Calculated properties

Compound & Space group & Case & Method & Result \\
\hline
In$_2$AlGaS$_4$ & Cm & -0.5% (010) biaxial strain & r²SCAN & wavenumber of the lowest-lying optical phonon at the Brillouin zone centre (negative if imaginary) 32.77 cm^-1; average high-frequency dielectric constant 7.920; long-wavelength refractive index n$_∞$ averaged over polarisation directions 2.814 \\
Au$_4$SnSb & C2/m & - & PET-OMAD-S (machine-learned potential) & K$_0$ 102 GPa \\
Y2C electride & R-3m & - & WC & density of states within about 0.2 eV of the Fermi energy 0.933 states/eV per atom; mean magnitude of the group velocity on the Fermi surface 2.137 10⁵ m/s \\
ordered Sn$_{0.125}$Ge$_{0.75}$Si$_{0.125}$ & R3m & - & r²SCAN & wavenumber of the lowest-lying optical phonon at the Brillouin zone centre (negative if imaginary) 50.86 cm^-1 \\
Ni2AuCd & P4/mmm & +1% uniaxial strain along [100] & BEEF-vdW & volume per atom 15.2 A^3/atom \\
Zn$_5$S$_2$Se$_2$Te & R3m & - & GGA-PBEsol & second-order elastic constant C$_{33}$ 123.4 GPa; second-order elastic constant C$_{44}$ 24.43 GPa; Poisson's ratio from the Hill-averaged bulk and shear moduli 0.305; longitudinal wave speed c$_L$ in a polycrystal 4.523 km/s; v$_t$ (polycrystal) 2.397 km/s; Debye temperature from elastic constants 284.2 K \\
Zr3Ti3Sn2P & P-62m & - & GGA-PBEsol & K$_0$ 132 GPa \\
CoPtNiAl$_3$ & P4mm & - & rSCAN & computed E$_g$ 0.00 eV \\